compound  space group  theory  result
C6H6N4O  No. 14  r2SCAN+rVV10  mean Bader effective charge QB of C 0.78 e; mean Bader effective charge QB of H 0.28 e; mean Bader effective charge QB of O -1.25 e; mean Bader effective charge QB of N -1.28 e
C20H16Cl2N2O4Zn2  No. 2  r2SCAN+rVV10  mean Bader effective charge QB of N -1.37 e; mean Bader effective charge QB of H 0.09 e; mean Bader effective charge QB of Zn 1.29 e; mean Bader effective charge QB of C 0.26 e; mean Bader effective charge QB of O -1.26 e; mean Bader effective charge QB of Cl -0.69 e
Al5Ni  No. 123  DFT-r2SCAN  mean Bader effective charge QB of Ni -2.10 e; mean Bader effective charge QB of Al 0.42 e
As6Ca3Hf2Sc  No. 12  DFT-r2SCAN  mean Bader effective charge QB of Ca 1.42 e; mean Bader effective charge QB of Sc 1.68 e; mean Bader effective charge QB of Hf 1.89 e; mean Bader effective charge QB of As -1.62 e
AuScZn2  No. 225  DFT-r2SCAN  mean Bader effective charge QB of Sc 1.49 e; mean Bader effective charge QB of Au -1.34 e; mean Bader effective charge QB of Zn -0.07 e
GeNiO4Zn  No. 91  r2SCAN+U  mean Bader effective charge QB of Zn 1.35 e; mean Bader effective charge QB of Ni 1.31 e; mean Bader effective charge QB of Ge 2.51 e; mean Bader effective charge QB of O -1.29 e
Cl6HgRb4  No. 167  r2SCAN+rVV10  mean Bader effective charge QB of Rb 0.86 e; mean Bader effective charge QB of Hg 0.91 e; mean Bader effective charge QB of Cl -0.73 e
CrFe3Rh6  P21/m  DFT-r2SCAN  mean Bader effective charge QB of Cr 0.90 e; mean Bader effective charge QB of Fe 0.66 e; mean Bader effective charge QB of Rh -0.48 e
B2Mn3Nb  No. 191  DFT-r2SCAN  mean Bader effective charge QB of Nb 1.17 e; mean Bader effective charge QB of Mn 0.25 e; mean Bader effective charge QB of B -0.96 e
aluminum orthotantalate  No. 88  DFT-r2SCAN  mean Bader effective charge QB of Al 2.58 e; mean Bader effective charge QB of Ta 3.07 e; mean Bader effective charge QB of O -1.41 e
Ba3CuSi2  Pnma  DFT-r2SCAN  mean Bader effective charge QB of Ba 1.14 e; mean Bader effective charge QB of Cu -0.44 e; mean Bader effective charge QB of Si -1.48 e
Mo2O4Zn  No. 227  r2SCAN+U  mean Bader effective charge QB of Zn 1.35 e; mean Bader effective charge QB of Mo 1.91 e; mean Bader effective charge QB of O -1.29 e
Fe5O24P6Sn  No. 146  r2SCAN+U  mean Bader effective charge QB of Fe 1.96 e; mean Bader effective charge QB of Sn 2.75 e; mean Bader effective charge QB of P 3.90 e; mean Bader effective charge QB of O -1.50 e
PrB6  Pm-3m  DFT-r2SCAN  mean Bader effective charge QB of Pr 1.83 e; mean Bader effective charge QB of B -0.30 e
Rh2VIn  I4/mmm  DFT-r2SCAN  mean Bader effective charge QB of Rh -0.85 e; mean Bader effective charge QB of V 1.19 e; mean Bader effective charge QB of In 0.52 e
F2FrITl2  No. 11  r2SCAN+rVV10  mean Bader effective charge QB of Fr 0.87 e; mean Bader effective charge QB of Tl 0.72 e; mean Bader effective charge QB of I -0.67 e; mean Bader effective charge QB of F -0.82 e
InGa7N8  Cm  DFT-r2SCAN  mean Bader effective charge QB of In 1.57 e; mean Bader effective charge QB of Ga 1.65 e; mean Bader effective charge QB of N -1.64 e
Y8AsP3S4  R-3m  DFT-r2SCAN  mean Bader effective charge QB of Y 1.80 e; mean Bader effective charge QB of As -1.93 e; mean Bader effective charge QB of P -2.03 e; mean Bader effective charge QB of S -1.60 e
O9Rb2V4  No. 84  r2SCAN+U  mean Bader effective charge QB of Rb 0.90 e; mean Bader effective charge QB of V 2.09 e; mean Bader effective charge QB of O -1.13 e
AgAu4Pd  No. 2  DFT-r2SCAN  mean Bader effective charge QB of Pd 0.07 e; mean Bader effective charge QB of Ag 0.27 e; mean Bader effective charge QB of Au -0.09 e
AsSb2SeSn4  No. 42  r2SCAN+rVV10  mean Bader effective charge QB of Sn 0.58 e; mean Bader effective charge QB of Sb -0.34 e; mean Bader effective charge QB of As -0.79 e; mean Bader effective charge QB of Se -0.87 e
Al2CoSc8  No. 71  DFT-r2SCAN  mean Bader effective charge QB of Sc 1.08 e; mean Bader effective charge QB of Co -3.34 e; mean Bader effective charge QB of Al -2.66 e
Ca2O2S2Sn  No. 12  DFT-r2SCAN  mean Bader effective charge QB of Ca 1.58 e; mean Bader effective charge QB of Sn 2.09 e; mean Bader effective charge QB of O -1.36 e; mean Bader effective charge QB of S -1.26 e
Si2TeZr5  No. 140  DFT-r2SCAN  mean Bader effective charge QB of Zr 1.06 e; mean Bader effective charge QB of Si -1.79 e; mean Bader effective charge QB of Te -1.71 e
Cu4In  No. 87  DFT-r2SCAN  mean Bader effective charge QB of Cu -0.09 e; mean Bader effective charge QB of In 0.37 e
C16H14NPS2  No. 7  r2SCAN+rVV10  mean Bader effective charge QB of C -0.11 e; mean Bader effective charge QB of H 0.07 e; mean Bader effective charge QB of P 1.74 e; mean Bader effective charge QB of N -1.31 e; mean Bader effective charge QB of S 0.17 e
Ti2Ni2Rh  P4/mbm  DFT-r2SCAN  mean Bader effective charge QB of Ti 1.45 e; mean Bader effective charge QB of Ni -0.98 e; mean Bader effective charge QB of Rh -0.93 e
CuMg4Ni  No. 124  DFT-r2SCAN  mean Bader effective charge QB of Mg 1.33 e; mean Bader effective charge QB of Ni -2.98 e; mean Bader effective charge QB of Cu -2.35 e
PdTe2Y6  No. 62  r2SCAN+rVV10  mean Bader effective charge QB of Y 1.01 e; mean Bader effective charge QB of Pd -2.73 e; mean Bader effective charge QB of Te -1.66 e
Au4BaGe2  No. 12  DFT-r2SCAN  mean Bader effective charge QB of Ba 1.38 e; mean Bader effective charge QB of Au -0.45 e; mean Bader effective charge QB of Ge 0.20 e
CGaTiV  No. 164  DFT-r2SCAN  mean Bader effective charge QB of Ti 1.49 e; mean Bader effective charge QB of V 1.23 e; mean Bader effective charge QB of Ga -0.79 e; mean Bader effective charge QB of C -1.93 e
CaIn4Pd2Y  No. 38  DFT-r2SCAN  mean Bader effective charge QB of Ca 1.38 e; mean Bader effective charge QB of Y 1.67 e; mean Bader effective charge QB of Pd -1.20 e; mean Bader effective charge QB of In -0.16 e